Calculated properties

[transition-state theory on HSE06-D3(BJ)//r2SCAN+rVV10] methylated amorphous SiO2 (a model of SiOCH), with 2.8 Si-CH3 and 1.4 OH per nm², carrying the product of C-H* + RuO4 → C-(RuO4·H)*, reaction RuO2(OH)(μ-O)* + H2 → (RuO2(OH)(μ-O)·H2)* (with its H-H bond parted), cell footprint 1.45 nm², gas pressure set to 10 Pa (remark: not checked against measurements; a higher saddle may lie on the way; a spin crossing wasn't calculated; one patch of a glass that a learned potential made; the path was followed in a higher electronic state; the slab may have a lower form; with estimated vibrations): lg(k/s⁻¹) for the reaction starting from the adsorbed state, 250 °C = -2.4
[transition-state theory on ωB97M-V//r2SCAN+rVV10] amorphous Si3N4 with 4.3 NH2 and 4.3 NH per nm², reaction AcOH → OAc* + H* (by O-H scission, opening one of the surface's Si-N bonds; AcOH = acetic acid), 1.16 nm² cell, gas at 10 Pa (remark: r2SCAN+rVV10 missed its lab check on sticking probabilities; its edge-sharing tetrahedra may be unusually reactive; one patch of a glass that a learned potential made; the slab has a lower form; with estimated vibrations): lg(k/s⁻¹) for the reaction starting from the adsorbed state, 250 °C = 8.9
[transition-state theory on HSE06-D3(BJ)//r2SCAN+rVV10] a-HfO2 with a surface OH coverage of 6.7 per nm², reaction O-[C3H9Si]* + Hf(NMe2)4 → O-Hf(NMe2)3* + [C3H9Si]NMe2 (Hf(NMe2)4 = tetrakis(dimethylamido)hafnium) at a full inhibitor layer of (diethylamino)trimethylsilane (bound by SiMe3(NEt2) + H* → SiC3H9* + C4H11N; 2.5 per nm²), cell footprint 1.19 nm², gas pressure set to 10 Pa (remark: not checked against measurements; an unconfirmed saddle; one patch of a glass that a learned potential made; other bonds change too; with estimated vibrations): lg(k/s⁻¹) for the reaction starting from the adsorbed state, 250 °C = -11.5
[transition-state theory on HSE06-D3(BJ)//r2SCAN+rVV10] a-Al2O3 with a surface OH coverage of 7.2 per nm², reaction WF6 → WF5* + F* at a full inhibitor layer of aniline (bound by aniline + OH* → C6H6N* + H2O; 4.5 per nm²), less one molecule per cell,, cell footprint 1.11 nm², gas pressure set to 10 Pa (remark: not checked against measurements; an unconfirmed saddle; its electronic state is in doubt; one patch of a glass that a learned potential made; the slab has a lower form; with estimated vibrations): lg(k/s⁻¹) for the reaction starting from the adsorbed state, 400 °C = -1.2
[transition-state theory on rev-vdW-DF2//r2SCAN+rVV10] Cu (111), bare, reaction HfCp(NMe2)3 → C11H22HfN3* + H* (by C-H scission; HfCp(NMe2)3 = (cyclopentadienyl)tris(dimethylamido)hafnium) at a full inhibitor layer of ethanol (bound by EtOH → C2H5O* + ½ H2; 4.7 per nm²), less one molecule per cell,, cell footprint 1.48 nm², gas pressure set to 10 Pa (remark: not checked against measurements; the inhibitors move aside, over an unknown barrier; with estimated vibrations): lg(k/s⁻¹) for the reaction starting from the adsorbed state, 250 °C = 1.6
[transition-state theory on rev-vdW-DF2//r2SCAN+rVV10] bare W(110), reaction [C2H3O2]* + HfCp(OMe)3 → OMe* + [C2H3O2]Hf(C5H5)(OMe)2* (HfCp(OMe)3 = (cyclopentadienyl)trimethoxohafnium) at a full inhibitor layer of acetic acid (bound by AcOH → C2H3O2* + ½ H2; 7.4 per nm²), 1.48 nm² cell, gas at 10 Pa (remark: not checked against measurements; from a constrained structure, not a true saddle; with estimated vibrations): lg(k/s⁻¹) for the reaction starting from the adsorbed state, 250 °C = -43.5
[transition-state theory on optB88-vdW//r2SCAN+rVV10] bare Ru(0001), reaction [C4H9S]* + RuCpEt(CO)2 → [C4H9S]Ru(C5H5)Et(CO)* + CO (RuCpEt(CO)2 = dicarbonyl(cyclopentadienyl)(ethyl)ruthenium) at a full inhibitor layer of butanethiol (bound by BuSH → C4H9S* + ½ H2; 5.7 per nm²), less one molecule per cell,, 1.57 nm² cell, gas at 10 Pa (remark: not checked against measurements; from a constrained structure, not a true saddle; with estimated vibrations): lg(k/s⁻¹) for the reaction starting from the adsorbed state, 250 °C = -14.8